Simulation summary

With GGA-PBEsol, we obtain for a neutral C vacancy (site 1 of 2) in Hf4C3O (space group Cmmm) (32-atom cell) a density of electronic states g(E) within roughly 0.4 eV on either side of the Fermi level of 0.272 states/eV per atom.
Calculations on neutral Ru_Ni in tetragonal RuIr6Ni (space group P4/mmm, #123) (supercell of 32 atoms) with r²SCAN yield a density of electronic states g(E) within roughly 0.4 eV on either side of the Fermi level of 0.954 states/eV per atom.
With r2SCAN+rVV10, we obtain for orthorhombic TaMoS2Se2 (space group Pmc21, #26) a density of electronic states g(E) within roughly 0.4 eV on either side of the Fermi level of 0.469 states/eV per atom.
Calculations on monoclinic Hf3TaS2Se6 (space group P2/m, #10) with r2SCAN+SOC yield a density of electronic states g(E) within roughly 0.4 eV on either side of the Fermi level of 0.285 states/eV per atom.
With HISS, we obtain for Y8GeAs3Te3 (space group R-3m) a density of electronic states g(E) within roughly 0.4 eV on either side of the Fermi level of 0.340 states/eV per atom.
With vdW-DF3-opt1, we obtain for S_N (next to 2 Ti and 4 V) in monoclinic Zr2Ti3V3N4 (space group Pm, #6) (1 out of 8) a density of electronic states g(E) within roughly 0.4 eV on either side of the Fermi level of 0.693 states/eV per atom.
With v2-sregTM, we obtain for neutral v_Si (site 6 of 7) in monoclinic ordered Sn0.5Si3.5C (space group Cm, #8) (supercell of 30 atoms) a density of electronic states g(E) within roughly 0.4 eV on either side of the Fermi level of 0.077 states/eV per atom.
With r2SCAN+SOC, we obtain for a neutral Se vacancy (site 2 of 2) in Sc5Se4S (space group Immm) (30-atom cell) a density of electronic states g(E) within roughly 0.4 eV on either side of the Fermi level of 0.614 states/eV per atom.
With vdW-DF3-opt2, we obtain for Cd_Cu in rhombohedral Mg2IrCuO6 (space group R3, #146) (1 out of 4) a density of electronic states g(E) within roughly 0.4 eV on either side of the Fermi level of 0.582 states/eV per atom.
Calculations on Pb_In (next to 2 Hg and 4 Te) in triclinic In2HgTe2 (space group P-1, #2) (1 out of 12) with HSE yield a density of electronic states g(E) within roughly 0.4 eV on either side of the Fermi level of 0.299 states/eV per atom.
With HSE12s, we obtain for tetragonal La2Pd3RuGe4 (space group P-4m2, #115) a density of electronic states g(E) within roughly 0.4 eV on either side of the Fermi level of 0.364 states/eV per atom.
With LDA, we obtain for neutral v_Cu in trigonal Ca3Cu2Ni2As4 (space group P-3m1, #164) (supercell of 33 atoms) a density of electronic states g(E) within roughly 0.4 eV on either side of the Fermi level of 0.430 states/eV per atom.